MgZrPd2Al2 in P-3m1 was studied in r2SCAN meta-GGA, where its EFG tensor eigenvalue V_zz for Al equals 3.87 ×10²¹ V/m², its asymmetry parameter of the electric field gradient at Al equals 0.00, its Al quadrupolar coupling constant C_Q (absolute value) equals 13.7 MHz and its max. NQR freq. (Al) equals 4.12 MHz.

nickel gallium telluride (Ni3GaTe2) in P63/mmc was studied in r2SCAN+rVV10, where its lightness (L*) equals 73, its CIELAB a* (+ red, − green) equals -1, its CIE b* equals -4 and its C* (CIELAB color) equals 4.

calcium platinum oxide (CaPtO3) in P6322 was studied in r2SCAN meta-GGA, where its E_hull equals 82 meV atom⁻¹, its E_coh equals 4.97 eV atom⁻¹, its calculated density equals 6.84 g/cm³ and its formation energy with SOC equals -1.727 eV atom⁻¹.

calcium manganese copper arsenide (CaMnCuAs2) in I-4m2 was studied in r2SCAN meta-GGA, where its mean Bader effective charge Q_B of Ca equals 1.47 e, its mean Bader effective charge Q_B of Mn equals 0.81 e, its mean Bader effective charge Q_B of Cu equals 0.07 e and its mean Bader effective charge Q_B of As equals -1.17 e.

ordered Ba0.5Sr0.5F2 in R-3m was studied in r2SCAN meta-GGA, where its NN Sr–F separation equals 2.49 angstrom and its NN Ba–F separation equals 2.64 angstrom.

Within r2SCAN meta-GGA, Sr2ZnAl2 intermetallic in Immm is found to have a spectral width of the hyperbolic regime of 0.00 eV and an avg. Im ε_inter for λ from 800 to 2500 nm of 26.

barium diuranate in I41/amd was studied in r2SCAN meta-GGA, where its mean Bader effective charge Q_B of Ba equals 1.73 e, its mean Bader effective charge Q_B of U equals 2.97 e and its mean Bader effective charge Q_B of O equals -1.10 e.

nickel aluminum arsenide (Ni6AlAs) in P4/mmm was studied in r2SCAN meta-GGA, where its average volume per atom equals 11.0 Å3/atom.